Computed values

According to r2SCAN, CaNa₂Se₂ [P3̄m1, trigonal] has an atomic volume of 25.6 Å³/atom.
At the B1WC level, ScSCl [Pmmn, orthorhombic] shows a calculated smallest direct gap of 3.136 eV.